Calculated properties

formula & symmetry & method & conduction-band effective mass [m_0] \\
\hline
AlGa$_{2}$P$_{2}$N & Cm, No. 8 & DFT-PBEsol & 0.13 \\